DFT results

Calculations on the reaction O-H* + Hf(OtBu)4 → O-Hf(OtBu)3* + tBuOH (Hf(OtBu)4 = tetrakis(tert-butoxo)hafnium) on a-Al2O3 slab with 7.2 surface OH per nm² (at a gas pressure of 10 Pa, in a 2.22 nm² simulation cell) with transition-state theory on ωB97M-V//r2SCAN+rVV10 (remark: not checked against measurements; one patch of a glass that a learned potential made; other bonds change too; the slab has a lower form) yield an Ea for desorption of the gaseous product (Arrhenius, 250 °C) of 0.73 eV and a log10(k_des/s⁻¹) of the gaseous product at 250 °C of 12.1.